Calculations on F hopping between interstitial positions in Ni1 Si1 (space group Pnma) (on the way F takes a site of Si and pushes that atom out, at the highest saddle for diffusion in three dimensions, F next to 2 Si and 2 Ni) with r2SCAN yield a minimum F-Si distance of 1.76 Å, a minimum F-Ni distance of 2.13 Å, a F offset from the nearest ideal Si position of 1.59 Å and a fluorine hopping distance of 2.19 Å.
Calculations on interstitial F in Mo3Si (space group Pm-3n) (another low site, F next to 1 Si and 3 Mo, 1.35 Å from the nearest ideal Si site) with r2SCAN yield a minimum F-Si distance of 1.76 Å and a minimum F-Mo distance of 2.15 Å.